First-principles data

Ga4Se3S (R3m) (+0.8% biaxial strain in the (0001) plane) was studied in PBE+D3(BJ), where its strain energy equals 0.921 meV per atom and its average in-plane stress (σ_xx + σ_yy)/2 (tensile > 0) equals 0.891 GPa.